Computed values

Compound & Space group & System & Method & Result \\
\hline
orthorhombic CdBeO$_2$ & Pmn2$_1$ & - & HISS+SOC & atomic volume 10.1 Å^3/atom \\
LaInO3 & P21/m & - & GGA-PBEsol & average In-site bond length (5 nearest neighbors) 2.124 Å \\
tetragonal ZnCaGeH & P4/nmm & with the lattice vectors of CaNiGeH & GGA-PBEsol & room-temperature resistivity 14.3 uOhm cm \\
La3ZnCd2 & P4/mmm & on the lattice of La3ZnIn2 & GGA-PBEsol & ρλ figure of merit for c-axis transport 17.52 10⁻¹⁶ Ω m² \\